- scandium nickel boride (ScNiB4) in Pbam, orthorhombic, r2SCAN structure, axes c < a < b: PBEsol product ρλ of resistivity and mean free path (constant mean free path, along a) 17.7 ×10⁻¹⁶ Ω m², product ρλ of resistivity and mean free path (constant mean free path, along b) 30.0 ×10⁻¹⁶ Ω m², product ρλ of resistivity and mean free path (constant mean free path, along c) 11.1 ×10⁻¹⁶ Ω m², product ρλ of resistivity and mean free path (constant mean free path, from the conductivity's mean over directions) 16.7 ×10⁻¹⁶ Ω m²
- LaMgGa intermetallic in P-62m, hexagonal, r2SCAN structure: PBEsol product ρλ of resistivity and mean free path (constant mean free path, along a) 121 ×10⁻¹⁶ Ω m², product ρλ of resistivity and mean free path (constant mean free path, along c) 64.7 ×10⁻¹⁶ Ω m², product ρλ of resistivity and mean free path (constant mean free path, from the conductivity's mean over directions) 93.7 ×10⁻¹⁶ Ω m²